Simulation summary

formula  symmetry  case  theory  remark  result
monoclinic ZrO2  P21/c  C on O's site next to Sc on Zr's site, charge +1, spin 1, on the O site with 3 Zr at a mean 2.09 Å, about C1 symmetry, nucleus: O with 3 Zr at 2.04 to 2.13 Å, 2.74 Å from the atom with the most spin  PBEsol on HSE06 geometries  -  isotropic hyperfine parameter a for ¹⁷O -6.99 MHz; uniaxial hyperfine constant b of the oxygen-17 nucleus (A∥ = a + 2b) -3.62 MHz; CQ(¹⁷O) -0.48 MHz; Voronoi spin population of the atom 0.052 electrons
amorphous In-Ga-Zn oxide (In:Ga:Zn = 3:1:1)  -  O atom (bonded to 2 In and 2 Zn; 3.08 Å from the defect) at an O vacancy holding one H (charge -1; as H on metal; the missing O was bonded to 2 In and 2 Zn; nearest metals Zn at 1.7 Å, In at 2.2 Å, Zn at 2.3 Å, In at 2.6 Å and Zn at 3.7 Å)  DFT-r2SCAN  such values missed their lab check; a learned potential made the glass; it may ionize in a larger cell; metals trap two of the electrons, and in HSE06 such forms are almost never as stable as charge +1  nuclear quadrupole coupling constant C_Q of ¹⁷O 3.52 MHz; electric field gradient asymmetry parameter 0.78
bare Si0.5Ge0.5(100), with buckled dimers (p(2×2))  -  etch step (*Ge)(*Si)(*SiI)GeI → (*Ge)(*Si)GeI2 + *Si (I moving from its neighbour; once the site has reacted with 1 I2), 1.22 nm² cell  HSE06-D3(BJ)//r²SCAN+rVV10  r2SCAN+rVV10 missed its lab check on barriers; a higher saddle may lie on the way; one random arrangement of the alloy; other bonds change too; the saddle covers only a later part of the step  Ea 0.49 eV
AlEt3 adsorbed on bare monoclinic HfO2(001)  -  coverage 0.95 per nm², intact  HSE06-D3//r²SCAN+rVV10  not checked against measurements; counts from the monomer, though the vapour can be largely dimers; the surface is metastable, as it has a lower form; at best metastable, as a reacted form is lower in r2SCAN+rVV10  electronic adsorption energy ΔE_ads, exothermic negative -2.82 eV
α-cristobalite SiO₂(101) slab with single (Q3) silanols at a coverage of 4.9 nm⁻²  -  O atom (in C7H9O3Ru; bonded to O and C; one of 2 alike) of the adsorbed product of the step O-Ru(EtCp)* + O3 → O-Ru(EtCpO3)* (earlier: Ru(EtCp)(dmpd) binds at O-H and loses dmpd as Hdmpd; dmpd = 2,4-dimethylpentadienyl), coverage = 0.61/nm2  HSE06 ΔSCF on r²SCAN+rVV10 geometries  not checked against measurements; the product may have lower forms; less sure, as electrons probably drifted into a level that the hole pulls down  chemical shift ΔEb of the oxygen 1s binding energy relative to oxygen bonded to oxygen in O₃ vapour -2.50 eV
β-Si3N4(0001) with 6.0 NH2 and 6.0 NH per nm²  -  Cl atom (in Cl5H5HfN3Si2; bonded to Si; Cl-Si 2.35 Å) of the adsorbed product of the step Hf-N-H* + Si2Cl6 → Hf-N-Si(SiCl3)Cl2* + HCl (earlier: HfCl4 binds at N-H and loses Cl as HCl, then NH3 replaces the grafted group's Cl with NH2, releasing HCl (three times); SiCl3 = trichlorosilyl), coverage 0.67 per nm²  r²SCAN ΔSCF on r²SCAN+rVV10 geometries  its lab check passed, but had no case like this; the product may have lower forms  Cl 2p3/2 core-level binding energy (CLBE, from the surface's pre-adsorption vacuum level, aligned to one measured peak) 201.25 eV
W  Im-3m  randomly placed Mo atoms on W sites, 12.0 per 100 lattice sites  DFT-PBEsol  -  rms displacement u_rms of atoms from their lattice sites 0.00 angstrom; maximum principal strain of any cell against the equal-volume ideal crystal, uncertainty up to 2 percentage points 0.1 %
BeO (wurtzite), Zn content 25% of cation sites  -  fully relaxed, single Be₃₆Zn₁₂O₄₈ SQS, single domain  DFT-r2SCAN  not checked against measurements  e33 0.55 C m⁻²; e31 -0.32 C m⁻²; e15 -0.16 C m⁻²; thin-film piezoelectric stress constant e31,f (clamped) -0.48 C m⁻²
bare (001) surface of C54-TiSi₂  -  surface Ti atom (bonded to H and 7 Si, and to C of the adsorbate; level with the adsorbate-free surface's top heavy atom) beside intact adsorbed SiH3(NiPr2), coverage = 0.64/nm2  r²SCAN ΔSCF on r²SCAN+rVV10 geometries  its lab check passed, but had no case like this; the thin slab distorts; the surface is metastable, as it has a lower form; its calibration, in a metal, may not carry over; a bond of the surface opens  Ti 2p3/2 binding energy (referenced to the Fermi level, calibrated to one measured line) 453.90 eV
an extra Co atom in amorphous As2Se3  -  charge 0, mean over cells' lowest sites  DD-PBE0 on r²SCAN geometries  not checked against measurements; a learned potential made the glass; the guest binds to a flaw of the glass in some cells  solution energy (atomic Co reference) -4.36 eV
monoclinic Ga₂O₃  -  indium-lithium pair (In_Ga–Liᵢ), charge +1, on the Ga site with 6 O at 1.94 to 2.07 Å, atom: In with 6 O at 2.07 to 2.21 Å, part of the defect  PBEsol ΔSCF on r²SCAN geometries  such values missed their lab check, which had only other elements  In 3d core-level shift with respect to In_Ga in the 0 charge state 0.42 eV
gaseous SnEtCl  -  name: chloro(ethyl)tin  binary-encounter-Bethe (BEB) theory on G0W0 levels//ωB97X-D3(BJ)  not checked against measurements  electron energy at the ionization cross section maximum 62 eV
first transition state in the aqueous cleavage of the Si-Si bond of SiH2-Si on an edge of a ten-atom cage cut from silicon and capped with H, as on a (100) face (a cluster model of silicon) by water (helped by H3PO4)  -  3 further explicit waters, etchant at 1 mol/L, direct path with no adduct; at this point: Si-O forms, Si-Si breaks and 2 H transfers  B3LYP-D4/C-PCM  -  Si–Si distance to the leaving group 2.873 angstrom; magnitude of the imaginary frequency ν‡ 42 cm-1; silicon–oxygen separation along the forming bond 1.791 angstrom; angle between the incoming and leaving groups at the reaction center 175 degrees
clean Ge(111)-(2×2) with adatoms  -  reaction SiCl4(g) → SiCl3* + Cl* (dissociative adsorption; SiCl3 goes to the Ge rest atom and Cl to the Ge adatom) at an adatom and the nearest rest atom (bare Ge and bare Ge), surface supercell of 1.66 nm²  RPBE//r²SCAN+rVV10  r2SCAN+rVV10 missed its lab check on barriers  activation barrier from the adsorbed state 0.83 eV; TS energy vs. separated reactants 1.08 eV; reverse activation energy 1.38 eV; overall energy barrier (largest rise from any state to a later one) 1.08 eV
clean amorphous InGaZnO₄ surface  -  band of the rock of CH3 bonded to Al (mixed with the rock of CH3 bonded to Ga; the highest in wavenumber of 4 such; one mode per cell) at the reacting site before the step AlMe2* → AlMe* + Me* (earlier: AlMe3 monomer dissociates at its bond to Me), simulation cell of 1.2 nm²  DFT-PBEsol  not checked against measurements; one small patch, and a learned potential made the glass; rough, from few k-points  integrated IR absorption intensity per cell, summed over both in-plane polarisations 110 km/mol
clean Si(111)-2×2 with adatoms  -  band of the scissor of AsH2 bonded to Si (one mode per cell) at the reacting site after the step AsH3(g) → AsH2* + H* (at an adatom and the nearest rest atom (bare Si and bare Si)), simulation cell of 1.5 nm²  rev-vdW-DF2  the product may have lower forms  harmonic frequency 942 cm-1